Computed values

* Nb12RhGe3 (space group Fm-3), spin-orbit: if heavy: r2SCAN with the coupling to phonons Sommerfeld coefficient γ (r2SCAN, SOC-corrected where applicable) 70.51 mJ/(mol K²)
* Sr2Rh (space group I4/m), spin-orbit: if heavy: r2SCAN with the coupling to phonons Sommerfeld coefficient γ (r2SCAN, SOC-corrected where applicable) 5.62 mJ/(mol K²)
* tetragonal Mo2TcSi (space group P42/mmc), spin-orbit: if heavy: r2SCAN with the coupling to phonons Sommerfeld coefficient γ (r2SCAN, SOC-corrected where applicable) 8.46 mJ/(mol K²)
* rhombohedral ScV2MoC3H (space group R3m): r2SCAN with the coupling to phonons Sommerfeld coefficient γ (r2SCAN, SOC-corrected where applicable) 21.03 mJ/(mol K²)
* orthorhombic Ca3YTe4 (space group Cmmm): Eliashberg theory (on r2SCAN's linear response, with PBEsol's spin-orbit correction) Sommerfeld coefficient γ (r2SCAN, SOC-corrected where applicable) 6.50 mJ/(mol K²), anisotropic Migdal–Eliashberg critical temperature T_c (r²SCAN, SOC-corrected where applicable) 0.0 K, electron-phonon coupling constant λ 0.19, isotropic Eliashberg T_c 0.0 K, λ × mean-squared phonon energy from r2SCAN (SOC correction included, if any) 46 meV², logarithmic average phonon frequency ω_log in r2SCAN, including any spin-orbit correction 13.6 meV
* Y2Zr2N3 (space group C2/m): r2SCAN with the coupling to phonons Sommerfeld coefficient γ (r2SCAN, SOC-corrected where applicable) 7.37 mJ/(mol K²)
* hexagonal Y3AlSi5 (space group P-62m), spin-orbit: if heavy: r2SCAN with the coupling to phonons Sommerfeld coefficient γ (r2SCAN, SOC-corrected where applicable) 15.72 mJ/(mol K²)
* orthorhombic LiB2C2 (space group Pnnm), spin-orbit: if heavy: r2SCAN with the coupling to phonons Sommerfeld coefficient γ (r2SCAN, SOC-corrected where applicable) 5.19 mJ/(mol K²)
* BaAu6In4 (space group P-6): Eliashberg theory (on r2SCAN's linear response, with PBEsol's spin-orbit correction) Sommerfeld coefficient γ (r2SCAN, SOC-corrected where applicable) 22.58 mJ/(mol K²), anisotropic Migdal–Eliashberg critical temperature T_c (r²SCAN, SOC-corrected where applicable) 3.3 K, electron-phonon coupling constant λ 0.96, isotropic Eliashberg T_c 3.2 K, spread of the SC gap Δ(k) over the FS (r2SCAN, incl. any SOC correction) 18 %, clean-limit London penetration depth (r2SCAN, with any spin-orbit correction) 61 nm
* orthorhombic Sc4BiS2 (space group Cmcm): Eliashberg theory (on r2SCAN's linear response, with PBEsol's spin-orbit correction) Sommerfeld coefficient γ (r2SCAN, SOC-corrected where applicable) 7.74 mJ/(mol K²), anisotropic Migdal–Eliashberg critical temperature T_c (r²SCAN, SOC-corrected where applicable) 0.0 K, electron-phonon coupling constant λ 0.28, T_c from the isotropic Eliashberg equations using r2SCAN with any SOC correction applied 0.0 K, λ × mean-squared phonon energy from r2SCAN (SOC correction included, if any) 127 meV², logarithmic average phonon frequency ω_log 15.8 meV
* Sc4O5 (space group I4/m), spin-orbit: if heavy: r2SCAN with the coupling to phonons Sommerfeld coefficient γ (r2SCAN, SOC-corrected where applicable) 10.30 mJ/(mol K²)
* monoclinic ZnGa7 (space group Pm), spin-orbit: if heavy: r2SCAN with the coupling to phonons Sommerfeld coefficient γ (r2SCAN, SOC-corrected where applicable) 5.51 mJ/(mol K²)
* trigonal ScAsS (space group P3m1), spin-orbit: if heavy: r2SCAN with the coupling to phonons Sommerfeld coefficient γ (r2SCAN, SOC-corrected where applicable) 2.50 mJ/(mol K²)
* trigonal Ge2Te3 (space group P-31m): Eliashberg theory (on r2SCAN's linear response, with PBEsol's spin-orbit correction) Sommerfeld coefficient γ (r2SCAN, SOC-corrected where applicable) 9.90 mJ/(mol K²), anisotropic Migdal–Eliashberg critical temperature T_c (r²SCAN, SOC-corrected where applicable) 1.7 K, electron-phonon coupling constant λ 0.61, isotropic Eliashberg T_c 1.5 K, clean-limit London penetration depth (r2SCAN, with any spin-orbit correction) 107 nm, ξ_clean (r²SCAN, incl. spin-orbit coupling correction, if any) 197 nm
* hexagonal KC6 (space group P6/mmm), spin-orbit: if heavy: r2SCAN with the coupling to phonons Sommerfeld coefficient γ (r2SCAN, SOC-corrected where applicable) 6.61 mJ/(mol K²)
* hexagonal Sc2CuSi3 (space group P-6m2), spin-orbit: if heavy: r2SCAN with the coupling to phonons Sommerfeld coefficient γ (r2SCAN, SOC-corrected where applicable) 7.64 mJ/(mol K²)